DFT results

crystal; system; method; remark; vibrational frequency in the harmonic approximation [cm⁻¹]
α-cristobalite SiO₂(101) surface with 4.9 single silanol groups per nm²; band of the bend of OH bonded to Hf (one mode per cell) at the reacting site before the step Hf-O-H* + SiMe3(NMe2) → Hf-O-SiMe3* + HNMe2 (earlier: HfCl4 binds at O-H and loses Cl as HCl, then H2O replaces the grafted group's Cl with OH, releasing HCl (three times)), 1.6 nm² surface cell; DFT-PBEsol; "such values missed their lab check in r2SCAN+rVV10; less sure, as it couples to atoms that were held"; 748